Simulation summary

| Crystal | System | Theory | Remark | Result |
|---|---|---|---|---|
| amorphous HfO2 with 6.7 × 10¹⁴ F atoms/cm² | reaction MoO2Cl2 → MoO2Cl* + Cl*, 1.19 nm² cell | optB88-vdW//r²SCAN+rVV10 | r2SCAN+rVV10 missed its lab check on barriers; includes a rearrangement of the surface; one patch of a glass that a learned potential made; the slab has a lower form | activation barrier from the adsorbed state 1.27 eV |
| clean (100) surface of TiN | reaction TiBr4 → TiBr3* + Br* at a full inhibitor layer of aniline (bound by aniline → C6H6N* + ½ H2; 4.5 per nm²), less one molecule per cell,, 1.78 nm² cell | optB88-vdW//r²SCAN+rVV10 | not checked against measurements | ΔE_rxn (separated reactants → adsorbed products) -0.79 eV |
| bare (110) face of tungsten | Si2Cl6 adsorbed on a full inhibitor layer of butanethiol (bound by BuSH → C4H9S* + ½ H2; 6.1 per nm²), 1.48 nm² cell | r²SCAN+rVV10 | not checked against measurements | E_ads of the molecule (negative = bound) -0.33 eV |
| methylated amorphous SiO2 (a model of SiOCH), with 2.8 Si-CH3 and 1.4 OH per nm², carrying the product of O-H* + Mo(cht)(CO)3 → O-Mo(CO)3(cht·H)* | reaction Mo(CO)3(cht·H)* + H2 → MoH(CO)3* + cht·H2, 1.45 nm² cell | HSE06-D3(BJ)//r²SCAN+rVV10 | not checked against measurements; a higher saddle may lie on the way; one patch of a glass that a learned potential made; the precursor's own reaction is doubtful; the slab may have a lower form | activation barrier from the adsorbed state 0.99 eV; apparent barrier (transition state vs. separated reactants) 0.89 eV |